Calculated properties

According to r2SCAN, a neutral vacancy on the Ce sublattice in CeHf3O8 in P1 has a vacancy-induced change in total magnetic moment of 0.00 μB.
At the r2SCAN level, a neutral vacancy on the N sublattice in B13C3N12 in P-6 shows a vacancy-induced change in total magnetic moment of 0.00 μB.
At the r2SCAN+rVV10 level, a neutral Te vacancy in AgGe3Te4 in Pm shows a vacancy-induced change in total magnetic moment of 0.00 μB.
At the r2SCAN+rVV10 level, a neutral vacancy on the Te sublattice in Sr8SiBi2Te3 in C2 shows a vacancy-induced change in total magnetic moment of 0.00 μB.
According to r2SCAN, a neutral vacancy on the N sublattice in rock-salt yttrium(III) nitride has a vacancy-induced change in total magnetic moment of 0.00 μB.
At the r2SCAN level, a neutral vacancy on the N sublattice in Ti8TaW11N20 in P4mm shows a vacancy-induced change in total magnetic moment of 0.00 μB.
According to r2SCANh, a neutral O vacancy in InNbO4 in P2/c has a vacancy-induced change in total magnetic moment of 0.00 μB.
According to r2SCAN, a neutral vacancy on the Ga sublattice in Mo2GaB2 in I-4m2 has a vacancy-induced change in total magnetic moment of 0.00 μB.
At the r2SCAN level, a neutral vacancy on the O sublattice in quadruple perovskite LaCu3V4O12 shows a vacancy-induced change in total magnetic moment of 2 μB.
At the r2SCAN+U level, a neutral Ni vacancy in Li3NiFeSc3O8 in P2 shows a vacancy-induced change in total magnetic moment of 4 μB.
According to r2SCAN, a neutral vacancy on the Zn sublattice in Sc3Ag2Zn2 in I4/mmm has a vacancy-induced change in total magnetic moment of 0.00 μB.
At the r2SCAN level, a neutral vacancy on the N sublattice in Li9Zn7N8 in F-43m shows a vacancy-induced change in total magnetic moment of 0.00 μB.
At the r2SCAN level, a neutral Fe vacancy in L10 FePd in P4/mmm shows a vacancy-induced change in total magnetic moment of -3.04 μB.
At the r2SCAN level, a neutral vacancy on the N sublattice in Lu7ScHf6N14 in R-3 shows a vacancy-induced change in total magnetic moment of 0.00 μB.
At the r2SCAN+rVV10 level, a neutral vacancy on the Pb sublattice in RbPb2BiSe4 in R-3m shows a vacancy-induced change in total magnetic moment of 0.00 μB.
At the r2SCAN level, a neutral vacancy on the O sublattice in α-disodium molybdate shows a vacancy-induced change in total magnetic moment of 0.00 μB.
According to r2SCAN, a neutral vacancy on the O sublattice in AgMoO3 in Pm-3m has a vacancy-induced change in total magnetic moment of 0.00 μB.
At the r2SCAN level, a neutral N vacancy in Ni13Pd4PtIn6N4 in P4/mmm shows a vacancy-induced change in total magnetic moment of 0.00 μB.
At the r2SCAN+rVV10 level, a neutral Se vacancy in KInSe in Cmcm shows a vacancy-induced change in total magnetic moment of 0.00 μB.
At the r2SCAN level, a neutral vacancy on the N sublattice in Zr4CN3 in R-3m shows a vacancy-induced change in total magnetic moment of 0.00 μB.
According to r2SCAN, a neutral vacancy on the O sublattice in NiCr3Ru4(BO3)8 in P-1 has a vacancy-induced change in total magnetic moment of -1.89 μB.
At the r2SCAN level, a neutral vacancy on the O sublattice in La2CuAlO6 in R-3 shows a vacancy-induced change in total magnetic moment of 0.39 μB.
According to r2SCAN, a neutral Fe vacancy in FeNiAl2 in Fm-3m has a vacancy-induced change in total magnetic moment of 1.47 μB.
According to r2SCAN, a neutral N vacancy in Hf3ZrN4 in P63/mmc has a vacancy-induced change in total magnetic moment of 0.00 μB.
According to r2SCAN, a neutral vacancy on the Ni sublattice in MoNiPt in Pmmn has a vacancy-induced change in total magnetic moment of 0.00 μB.
At the r2SCAN level, a neutral vacancy on the Ca sublattice in CaSn2Te3 in Immm shows a vacancy-induced change in total magnetic moment of 0.00 μB.
At the r2SCAN level, a neutral vacancy on the N sublattice in NiMn3Mo2N6 in R-3m shows a vacancy-induced change in total magnetic moment of 0.03 μB.
At the r2SCAN+D4 level, a neutral vacancy on the Se sublattice in PtSe4 in P21/c shows a vacancy-induced change in total magnetic moment of 0.00 μB.
According to r2SCAN, a neutral vacancy on the N sublattice in VRe3N2 in P-6m2 has a vacancy-induced change in total magnetic moment of 0.00 μB.
At the r2SCAN level, a neutral vacancy on the Mn sublattice in Mg2MnFe2H10 in P1 shows a vacancy-induced change in total magnetic moment of 3 μB.
According to r2SCAN+rVV10, a neutral vacancy on the Y sublattice in BaY2Te4 in Pnma has a vacancy-induced change in total magnetic moment of 0.00 μB.
At the r2SCAN level, a neutral O vacancy in Pb3BiIr4O14 in Pmma shows a vacancy-induced change in total magnetic moment of 0.00 μB.